Calculated properties

A Rh-on-Sn substitution in rutile SnO2 (P4_2/mnm) (1 in 16) was studied in DFT (r2SCAN), where its M_tot per cell equals 1 μ_B and its largest local magnetic moment (spin contribution) equals 0.586 μ_B.

A Hf-on-Cd substitution in chalcopyrite CdSiAs2 (1 in 10) was studied in DFT (r2SCAN), where its M_tot per cell equals 1.998 μ_B and its largest local magnetic moment (spin contribution) equals 0.703 μ_B.

An As-on-S substitution (site 5 of 7) in HfSn3S7Se (Cm) (1 in 14) was studied in rVV10 (remark: doubtful: it relaxed to a cell whose proportions differ from the given one's by over 8%), where its M_tot per cell equals 0.999 μ_B and its largest local magnetic moment (spin contribution) equals 0.338 μ_B.

Within optB86b-vdW, Mo substituting for Pb in α-PbO (P4/nmm) (1 in 16) (remark: doubtful: the moment doesn't fit the electron count, so bands are partly filled on this k-mesh) is found to have a M_tot per cell of 1.852 μ_B and a largest local magnetic moment (spin contribution) of 1.434 μ_B.